DFT results

HSE06 ΔSCF on r2SCAN geometries run on amorphous Ga-Zn oxide (Ga:Zn = 1:5), defect-free (remark: such values missed their lab check; a learned potential made the glass) finished: change in the mean binding-energy difference O 1s less Ga 2p (relative to crystalline β-Ga2O3, mean over 7 quenched samples) = -0.21 eV, change in the mean binding-energy difference O 1s less Ga 2p (relative to crystalline β-Ga2O3, lowest of 7 quenched samples) = -0.35 eV, change in the mean binding-energy difference O 1s less Ga 2p (relative to crystalline β-Ga2O3, highest of 7 quenched samples) = -0.06 eV, scatter (1σ) of the change in the mean binding-energy difference O 1s less Ga 2p (over 7 quenched samples) = 0.09 eV, change in the mean binding-energy difference O 1s less Zn 2p (relative to crystalline ZnO, mean over 7 quenched samples) = -0.29 eV, change in the mean binding-energy difference O 1s less Zn 2p (relative to crystalline ZnO, lowest of 7 quenched samples) = -0.41 eV